The band of the O-H stretch of weakly hydrogen-bonded OH bonded to Ga (one mode per cell) at the reacting site after the step H2O(g) → OH* + H* (at two bonded surface atoms (bare Ga and bare N)) on clean GaN(10-10) surface (cell area 1.3 nm²) was studied in GGA-PBEsol (remark: not checked against measurements; the product may have lower forms; rough, from few k-points), where its total in-plane IR intensity per cell (both components added) equals 160 km/mol.
Pb-doped 3C-SiC (F-43m, 7.6×10²⁰ cm⁻³, 1.56% of C sites substituted) (neutral dopants in a periodic supercell, undoped r2SCAN lattice parameters, without SOC) was studied in TASK on r²SCAN geometries (remark: not checked against measurements; other states lie between the host-like edges), where its calculated HOMO–LUMO gap of the doped supercell over the sampled k-points equals 0.425 eV.
The indium recoil atom in InGaAs₂ (CuAu-ordered ZB, knock-on atom with 4 As neighbours, 144-atom box at 0 K, near-[100] recoil (≈3° off), 56° off the nearest bond, undeflected path passing 1.9 Å from the As atom 4.5 Å ahead, single 18.8 eV recoil run) was studied in r²SCAN molecular dynamics, where its distance between the recoiling atom and its original site 74.69 fs into the recoil equals 3.52 Å, its distance between the recoiling atom and its original site 113.37 fs into the recoil equals 4.15 Å, its distance between the recoiling atom and its original site 165.99 fs into the recoil equals 4.08 Å, its distance between the recoiling atom and its original site 249.26 fs into the recoil equals 4.00 Å, its distance between the recoiling atom and its original site 376.76 fs into the recoil equals 3.90 Å and its distance between the recoiling atom and its original site 556.76 fs into the recoil equals 4.66 Å.
Within LC-ωPBE-D3(BJ)/SMD//B3LYP-D4, the aqueous TaO(OH)₂-OTaO(OH)₂ + HF reaction (Ta–O cleavage, Ta₂O₅ cluster model) (extra explicit waters: 6, etchant: 1 M, path: new group binds to the metal first) (remark: this method missed its lab check; the change with temperature is unreliable; the metal has fewer neighbors than in many solids, so may react far more easily than its film; the metal may hold too few waters; ωB97M-V's barriers on metals are below measured ones; forms with a further bridge, which can be much lower, were left out) is found to have a log10 of the pseudo-first-order Eyring rate constant per bond in s⁻¹ at 80 °C and 1 mol/L etchant of 3.5.
Within HSE06 on r²SCAN+rVV10 geometries, the HfSSe-on-HfS₂ bilayer, AbC AbC stacked, with the HfSSe layer ordered S-Hf-Se upward (site order bottom to top, uppercase = anion, coherently strained layers) (remark: not checked against measurements) is found to have a calculated band gap E_g of 1.35 eV.
Within r²SCAN, an In atom (with a share of the trapped electrons; neighbours O at 2.07, 2.15 and 2.27 Å; nearest metal In at 2.75 Å; 3.99 Å from the defect) at interstitial H (charge -1; as a hydroxyl; nearest metals In at 2.6 Å, In at 2.7 Å, In at 2.7 Å, In at 2.9 Å and In at 2.9 Å) in In₂O₃ in the amorphous state (remark: not checked against measurements; a learned potential made the glass; metals trap two of the electrons, and in HSE06 such forms are almost never as stable as charge +1; includes a lasting rearrangement of the glass; without the cell's charged background, about 0.2 eV higher per unit of positive charge; with the core hole its sign may differ) is found to have an In 1s binding energy shift in the initial-state approximation, relative to the In mean in the pristine film of 0.43 eV and an initial-state chemical shift of the In 1s XPS binding energy from the same atom's defect-free value of 0.20 eV.
Within binary-encounter-Bethe (BEB) theory on G0W0 levels//ωB97X-D3(BJ), gaseous SnEtCl2 (name: dichloro(ethyl)tin) (remark: not checked against measurements) is found to have a ⟨σ_ion v⟩ for Maxwellian electrons at kT_e = 2 eV of 4.7e-16 m³/s, a ⟨σ_ion v⟩ for Maxwellian electrons at kT_e = 3 eV of 3.9e-15 m³/s, a ⟨σ_ion v⟩ for Maxwellian electrons at kT_e = 5 eV of 2.5e-14 m³/s and a ⟨σ_ion v⟩ for Maxwellian electrons at kT_e = 10 eV of 1.3e-13 m³/s.
An Os substitutional on Mg in B1 MgO (net spin moment: 3 μB for charge +3, 2 μB for charge +2) was studied in DD-r²SCAN (remark: such values missed their lab check), where its classical (Franck-Condon) emission energy for radiative electron capture at charge +3 equals 5.02 eV, its vertical excitation energy from the defect level to the CBM, initial charge state +2 equals 7.43 eV, its vertical luminescence energy for valence-band hole capture, initial defect charge +2 equals 1.19 eV and its optical ionization energy (vertical) for hole detrapping from charge +3 equals 3.60 eV.
In dissolved in HfC in Fm-3m, no. 225 (chemical-potential range limited by precipitation of the pure elements or by vacancies forming spontaneously, without other compounds as competing phases) was studied in optB86b-vdW on r²SCAN geometries (remark: the same calculation in r2SCAN missed its lab check), where its equilibrium activation energy Q for diffusion via C vacancies in the Hf-rich limit, measured from its lowest-energy site equals 3.54 eV and its Q (V_C mechanism, equilibrium, C-rich, from the most stable site) equals 7.24 eV.
Within transition-state theory on r²SCAN+rVV10, the reaction Mg-O-H* + SiCl4 → Mg-O-SiCl3* + HCl (next cycle's ligand exchange; following O-H* + MgCp2 → O-Mg(C5H5)* + CpH and then O-Mg(C5H5)* + H2O → O-Mg(OH)* + CpH; the grafted Mg is bonded to two O and one OH of the surface) on (101) face of α-cristobalite (SiO₂) bearing 4.9 single silanols (≡Si–OH) per square nanometre (1.63 nm² supercell) (remark: this method missed its lab check on barriers; a higher saddle may lie on the way; the products lie above the transition state; the starting surface has a lower form) is found to have a lg k, k in s⁻¹, for barrier crossing from an intermediate at 100 °C of 8.4, a lg k, k in s⁻¹, for barrier crossing from an intermediate at 200 °C of 9.2, a lg k, k in s⁻¹, for barrier crossing from an intermediate at 300 °C of 9.7 and a lg k, k in s⁻¹, for barrier crossing from an intermediate at 400 °C of 10.0.
One N2 molecule in SnO₂ in the amorphous state (at one cell's bottleneck, in a ring of 6 Sn and 6 O atoms, centred 1.32 Å from the nearest atom of the undisturbed glass, closest contact N to O 2.26 Å, at the transition state) was studied in r²SCAN+rVV10 (remark: a learned potential made the glass; bonds of the glass change; for the intact gas, which may also react with the glass; a lower path may be missing), where its molecular Bader charge equals -0.15 e, its guest molecule bond length equals 1.122 Å, its largest shift in position of a host atom equals 1.49 Å, its glass strain energy equals 3.20 eV and its residual strain energy E_strain after removing the gas equals 0.10 eV.
Within DD-RSH-CAM, a Se substitutional on As in luzonite Ga₃AlAs₄ (ordered alloy) (remark: this method missed its lab check) is found to have a highest thermodynamically stable charge state of 1 e and a lowest thermodynamically stable charge state of 0.00 e.
the aqueous cleavage of the Si-H bond of SiH(GeH3)2-H (a cluster model of SiGe) by HF with H3O⁺ (3 further explicit waters, etchant at 1 mol/L, its parts already together, direct path with no adduct) was studied in r²SCAN-D4/SMD//B3LYP-D4 (remark: this method missed its lab check; the change with temperature is unreliable), where its lg(k/s⁻¹) per bond from Eyring theory at 80 °C and c(preassociated etchant) = 1 mol/L equals -1.9.
Within r²SCAN-D4/SMD//B3LYP-D4, the aqueous GaCl₂(H₂O)-OGa(OH)₂(H₂O) + HF reaction (Ga–O cleavage, Ga₂O₃ cluster model) (extra explicit waters: 3, etchant: 1 M, path: new group binds to the metal first) (remark: this method missed its lab check; the metal has fewer neighbors than in many solids, so may react far more easily than its film; the metal may hold too few waters; ωB97M-V's barriers on metals are below measured ones; forms with a further bridge, which can be much lower, were left out) is found to have a ΔG‡ at 25 °C (maximum rise in G from the reactants or any prior minimum) of 24.9 kJ mol⁻¹ and a log10 of the pseudo-first-order Eyring rate constant per bond in s⁻¹ at 25 °C and 1 mol/L etchant of 8.4.
Within r²SCAN, the (110) surface plane of CoSi in P2₁3, no. 198 (B20 structure, 15.5 Å slab, relaxed in the 1×1 cell, cut between atomic planes 0.39 Å apart, with Si outermost on both sides) (remark: r2SCAN probably overstates the clean faces' magnetism) is found to have a work function φ of 5.03 eV. As measured, CoSi (P213) has a work function of 4.87 eV (polycrystal).
A La substitutional on Hf adjacent to a W substitutional on Hf in monoclinic HfO₂ (charge +2, spin 1/2, about C1 symmetry, nucleus: La with 7 O at 2.30 to 2.42 Å, part of the defect, 4.38 Å from the atom with the most spin) was studied in HSE (remark: the isotropic part lacks core polarization), where its smallest-magnitude principal value of the ¹³⁹La hyperfine tensor equals 76.6 MHz, its intermediate-magnitude principal value of the HFC tensor A(¹³⁹La) equals 77.3 MHz and its largest-magnitude principal value of the ¹³⁹La hyperfine tensor equals 184 MHz.